compound & space group & case & method & remark & theoretical band gap [eV] & expt. \\
\hline
rock-salt ZnS & Fm-3m & - & HSE06 & - & 0.72 & ZnS (phase not stated): band gap = 3.7 eV (bulk) \\
Ge2SeTe & - & sheet & sX-LDA & - & 0.82 & - \\
trigonal BaScO$_{6}$I & P312, No. 149 & - & LC-ωPBE & - & 9.74 & - \\
triclinic CaGe$_{2}$O$_{5}$ & - & pressure: 12 GPa & GLLB-SC & - & 5.97 & - \\
monoclinic tin(II) sulfide & P2$_{1}$/m, No. 11 & +2% (001) biaxial strain & LDA & - & 0.55 & unstrained SnS (Pnma): band gap = 1.09 eV (300 K, indirect) \\
tetragonal CrHg$_{3}$ & I4/mmm, No. 139 & - & PBEsol+DMFT & not the ground state & 0.00 & - \\
In2Al2PAs3 & Cmm2 & -3% biaxial strain in the (001) plane & HSE06 & - & 1.69 & - \\
Hf3NiRh2 & P4/mmm & - & MGGAC & - & 0.00 & - \\
trigonal LiCrSe$_{2}$ & P$\bar{3}$m1, No. 164 & - & HSE06 & - & 1.52 & - \\
monoclinic Au$_{6}$Sn$_{5}$ & C2/m, No. 12 & - & HSE06 & - & 0.00 & - \\
Pd2Cu2Sn & C2/m & - & HSE06 & - & 0.00 & - \\
monoclinic PbTi$_{3}$O$_{7}$ & P2$_{1}$/m, No. 11 & - & B1WC & - & 3.23 & - \\
monoclinic Ga$_{6}$PAs$_{5}$ & Cm, No. 8 & ε$_{biax}$ = -3% in the (010) plane, all other strains zero & HSE06@PBE & - & 1.64 & - \\
monoclinic tantala & C2/m, No. 12 & - & evGW@r2SCAN & - & 6.00 & Ta2O5 (phase not stated): band gap = 4.0 eV (approximate) \\
monoclinic C$_{12}$H$_{12}$S$_{4}$ & P2$_{1}$/c, No. 14 & - & r2SCANh & - & 2.23 & - \\
triclinic C$_{11}$H$_{17}$NO$_{3}$ & P1, No. 1 & under uniaxial strain of +1.5% in the [001] direction, other dimensions fixed & LDA & - & 4.13 & - \\
tetragonal indium monoxide & P4$_{1}$2$_{1}$2, No. 92 & - & PBEsol & - & 2.42 & - \\
tetragonal La$_{8}$As$_{4}$Sb$_{3}$P & I4/mmm, No. 139 & [001] axis strained uniaxially by +4.5% & PBE0 & - & 0.37 & - \\
tetragonal VCu$_{8}$ & I4/mmm, No. 139 & [001] axis strained uniaxially by +3% & PBEsol & not the ground state & 0.00 & - \\
trigonal MgCdZn$_{4}$O$_{6}$ & P3, No. 143 & -3% (0001) biaxial strain & PBEsol & - & 0.78 & - \\
tetragonal Pb$_{3}$HgS$_{4}$ & P4/mmm, No. 123 & - & revTPSS & - & 0.00 & - \\
trigonal RbRaF$_{6}$ & P$\bar{3}$, No. 147 & - & mTASK & - & 0.00 & - \\
Yb4As2O & I4/mmm & - & r2SCAN+D4 & 4f levels left out & 1.31 & - \\
Bi2Sb4O8BrCl & I4/mmm & on the lattice of In2Sb4O8BrCl & HSE06 & - & 1.58 & - \\
Cd4SSe2Te & I-42m & - & SCAN0 & - & 2.30 & - \\
K2NaLaF6 & #127 & - & RS-DDH & - & 9.74 & - \\
moganite (SiO2) & C2/c & +1.5% uniaxial strain along [100] & HSE06 & - & 7.73 & unstrained SiO2 (phase not stated): band gap = 9.0 eV (indirect) \\
Tb6FeBi2 & P-62m & - & PBEsol & doubtful & 0.00 & - \\
tetragonal Ba$_{3}$SrTi$_{4}$O$_{10}$ & I4/mmm, No. 139 & - & HISS & - & 0.00 & - \\
ZnSc2GeN4 & I-42m & on the lattice of ZnGa2GeN4 & HSE06 & - & 3.99 & - \\
PS2 & C2/m & on the lattice of AsS2 & PBEsol+D3 & - & 0.72 & - \\
tetragonal HfTiZr$_{4}$Si$_{4}$ & P4/m, No. 83 & ε$_{biax}$ = +2% in the (001) plane, all other strains zero & MGGAC & - & 0.00 & - \\